DFT results

With r2SCAN, we obtain for V₂Pd₅Pt₅ [C2/m, #12] a V 3d electron count per atom (filled states) of 3.7, a normalized first moment of the occupied V 3d projected density of states about EF of -2.34 eV, a Pd 4d electron count per atom (filled states) of 9.3, a normalized first moment of the occupied Pd 4d projected density of states about EF of -3.06 eV, a Pt 5d electron count per atom (filled states) of 8.9 and a normalized first moment of the occupied Pt 5d projected density of states about EF of -3.56 eV. Calculations on Co3Ir2 [P2/c] with r2SCAN yield a Co 3d electron count per atom (filled states) of 7.7, a normalized first moment of the occupied Co 3d projected density of states about EF of -2.84 eV, an Ir 5d electron count per atom (filled states) of 8.0 and a normalized first moment of the occupied Ir 5d projected density of states about EF of -3.72 eV. Calculations on TlBiCd2O6 [P21/c] with r2SCAN yield a Tl 6s electron count per atom (filled states) of 0.8, a DOS-weighted average of E − E_VBM over occupied Tl 6s states of -5.28 eV, a Tl 6p electron count per atom (filled states) of 0.8, a DOS-weighted average of E − E_VBM over occupied Tl 6p states of -2.96 eV, a Bi 6s electron count per atom (filled states) of 1.0 and a DOS-weighted average of E − E_VBM over occupied Bi 6s states of -8.64 eV. With r2SCAN+rVV10, we obtain for C₁₄H₁₄N₈S₄ [P2₁/c, #14] a S 3p electron count per atom (filled states) of 4.1 and a DOS-weighted average of E − E_VBM over occupied S 3p states of -2.70 eV. Calculations on LaScPt₂Sn₂ [P-3m1, #164] with r2SCAN yield a La 5d electron count per atom (filled states) of 2.0, a normalized first moment of the occupied La 5d projected density of states about EF of -2.35 eV, a La 4f electron count per atom (filled states) of 0.2, a normalized first moment of the occupied La 4f projected density of states about EF of -1.65 eV, a Sc 3d electron count per atom (filled states) of 1.8 and a normalized first moment of the occupied Sc 3d projected density of states about EF of -2.44 eV. Calculations on Sr₂LaPtO₆ [P2₁/c, #14] with r2SCAN yield an O 2p electron count per atom (filled states) of 4.9 and a normalized first moment of the occupied O 2p projected density of states about EF of -2.49 eV. With r2SCAN, we obtain for Y₆Co₂Al [Immm, #71] an Y 4d electron count per atom (filled states) of 2.1, a normalized first moment of the occupied Y 4d projected density of states about EF of -1.44 eV, a Co 3d electron count per atom (filled states) of 7.9, a normalized first moment of the occupied Co 3d projected density of states about EF of -1.91 eV, an Al 3p electron count per atom (filled states) of 2.6 and a normalized first moment of the occupied Al 3p projected density of states about EF of -1.54 eV. With r2SCAN, we obtain for Pr₁₁Ni₄In₉ [Cmmm, #65] an In 5p electron count per atom (filled states) of 2.1 and a normalized first moment of the occupied In 5p projected density of states about EF of -1.78 eV. With r2SCAN, we obtain for AgMgRhCl6 [P-31c] an Ag 4d electron count per atom (filled states) of 9.9, a DOS-weighted average of E − E_VBM over occupied Ag 4d states of -1.88 eV, a Rh 4d electron count per atom (filled states) of 7.6, a DOS-weighted average of E − E_VBM over occupied Rh 4d states of -2.16 eV, a Cl 3p electron count per atom (filled states) of 5.5 and a DOS-weighted average of E − E_VBM over occupied Cl 3p states of -2.93 eV. With r2SCAN, we obtain for BaMoRuP₂ [I-4m2, #119] a Ba 5p electron count per atom (filled states) of 6.0, a normalized first moment of the occupied Ba 5p projected density of states about EF of -13.82 eV, a Mo 4d electron count per atom (filled states) of 5.5, a normalized first moment of the occupied Mo 4d projected density of states about EF of -2.57 eV, a Ru 4d electron count per atom (filled states) of 7.5 and a normalized first moment of the occupied Ru 4d projected density of states about EF of -2.60 eV. With r2SCAN, we obtain for La₂CoCu [Amm2, #38] a Cu 3d electron count per atom (filled states) of 9.7 and a normalized first moment of the occupied Cu 3d projected density of states about EF of -3.30 eV. Calculations on LiSrB₃S₆ [Cc, #9] with r2SCAN yield a B 2p electron count per atom (filled states) of 2.3, a S 3p electron count per atom (filled states) of 4.6 and a DOS-weighted average of E − E_VBM over occupied S 3p states of -2.18 eV. Calculations on C₁₁H₁₆Cl₂N₂O₂Zn [P-1, #2] with r2SCAN+rVV10 yield a N 2p electron count per atom (filled states) of 3.6, a DOS-weighted average of E − E_VBM over occupied N 2p states of -6.32 eV, a H 1s electron count per atom (filled states) of 0.6, a DOS-weighted average of E − E_VBM over occupied H 1s states of -6.04 eV, a Zn 3d electron count per atom (filled states) of 10 and a DOS-weighted average of E − E_VBM over occupied Zn 3d states of -5.35 eV. With r2SCAN+rVV10, we obtain for C₂₄H₂₀I₂N₄O₁₀ [P-1, #2] a C 2p electron count per atom (filled states) of 2.6, a DOS-weighted average of E − E_VBM over occupied C 2p states of -5.43 eV, a H 1s electron count per atom (filled states) of 0.6, a DOS-weighted average of E − E_VBM over occupied H 1s states of -6.89 eV, an O 2p electron count per atom (filled states) of 4.5 and a DOS-weighted average of E − E_VBM over occupied O 2p states of -4.41 eV. Calculations on KFe₃(SeO₄)₂(OH)₆ [R-3m, #166] with r2SCAN+U yield a K 3p electron count per atom (filled states) of 6.0, a DOS-weighted average of E − E_VBM over occupied K 3p states of -11.19 eV, a Fe 3d electron count per atom (filled states) of 5.6, a DOS-weighted average of E − E_VBM over occupied Fe 3d states of -6.10 eV, a H 1s electron count per atom (filled states) of 0.3 and a DOS-weighted average of E − E_VBM over occupied H 1s states of -6.18 eV. Calculations on Y₈As₄S₃ [C2/m, #12] with r2SCAN yield an Y 4d electron count per atom (filled states) of 2.0, an As 4s electron count per atom (filled states) of 1.5, a normalized first moment of the occupied As 4s projected density of states about EF of -11.32 eV, an As 4p electron count per atom (filled states) of 3.9, a normalized first moment of the occupied As 4p projected density of states about EF of -3.22 eV and a S 3p electron count per atom (filled states) of 4.7.